Simulation summary

[PET-OMat-S (machine-learned potential)] Ti₂CoCu (I4/mmm): volume = 13.9 A^3/atom
[DFT (r2SCAN)] Sc₂Pt₈P (P4/mmm), at 1.5 GPa: a = 3.951 angstrom, c lattice constant = 10.97 angstrom, mass density = 16.31 g/cm³, average nearest-neighbor distance = 2.635 angstrom, shortest Sc–neighbor distance in the first coordination shell = 2.794 angstrom, longest Sc–neighbour distance in the first coordination sphere = 2.838 angstrom
[DFT (r2SCAN)] Cs₂MgSnTe₄ (I4̄2m): Voigt–Reuss–Hill shear modulus = 9.41 GPa, aggregate Young's modulus Y (VRH) = 23.66 GPa, elastic constant C11 = 27.95 GPa, elastic constant C12 = 9.08 GPa, elastic constant C13 = 6.93 GPa
[DFT (PBEsol)] Y₃NiZn₂Al₃ (P6̄2m): electronic density of states near the Fermi level (within about 0.2 eV) = 0.698 states/eV per atom
[DFT (r2SCAN)] TaNi₂B₄ (Immm): mass density = 9.451 g/cm³, average nearest-neighbor distance = 1.937 angstrom, a = 3.028 angstrom, cell length b = 3.182 angstrom, c lattice constant = 12.46 angstrom, ⟨d⟩ from the Ni site to its 7 NNs = 2.194 angstrom
[r2SCAN+rVV10] Ge₃Pb₂C₃ (P6̄m2) (remark: doubtful: two programs disagree under rev-vdW-DF2): c lattice constant = 14.07 angstrom
[HISS] ordered MnAl₀.₅In₀.₅ (P4/mmm) (remark: doubtful): compression modulus = 64 GPa
[DFT (r2SCAN)] WTeO6 (P6/mmm), +1.2% biaxial strain in the (11-20) plane: a = 7.376 angstrom, c lattice constant = 7.656 angstrom, mass density = 5.671 g/cm³, average nearest-neighbor distance = 1.907 angstrom, shortest O–neighbor distance in the first coordination shell = 1.885 angstrom, longest O–neighbour distance in the first coordination sphere = 1.934 angstrom
[SevenNet-0 (machine-learned potential)] SrAg₂S₂ (I4₁/amd), +1.5% uniaxial strain along [100], other dimensions held: E_strained − E_unstrained = 0.837 meV atom⁻¹, uniaxial stress (tension positive) = 0.710 GPa
[hybrid DFT (HSE06)] HgScAu (P6̄2m): electronic density of states near the Fermi level (within about 0.4 eV) = 0.546 states/eV per atom, Voigt–Reuss–Hill shear modulus = 35.18 GPa, aggregate Young's modulus Y (VRH) = 94.48 GPa, elastic constant C11 = 170.2 GPa, elastic constant C12 = 96.23 GPa, elastic constant C13 = 75.32 GPa
[DFT (PBEsol)] La₃RhAl₃Sn₂ (P6̄2m): electronic density of states near the Fermi level (within about 0.2 eV) = 0.390 states/eV per atom
[rev-vdW-DF2] GeSb₂SeTe₃ (Pm), -3% biaxial strain in the (001) plane, other dimensions held: E_strained − E_unstrained = 17.67 meV atom⁻¹, avg. in-plane stress (+ = tension) = -3.305 GPa